Computed values

We ran r2SCAN meta-GGA on Mn2FeS4 [Imma] and found that its states at the Fermi level per eV per atom of its element (Mn 3d) is 0.20, its states at the Fermi level per eV per atom of its element (Fe 3d) is 0.58 and its states at the Fermi level per eV per atom of its element (S 3p) is 0.20.
We ran r2SCAN meta-GGA on Co2Ni3Rh [C2/m] and found that its site moments (Rh) is 0.88 μB.
We ran r2SCAN meta-GGA on Sr2MnNi3Ge4 [P-4m2] and found that its volume is 17.9 Å³/atom.
When Na3Ag3MnCl8 [R-3m] is calculated with r2SCAN+U, the formation energy is -1.41 eV/atom.